Calculated properties

We ran DFT (r2SCAN) on intermetallic ZrNiGa(10-10) (space group P-62m, No. 189) (terminated by ZrNiGa over Ga) and found that its work function is 4.31 eV.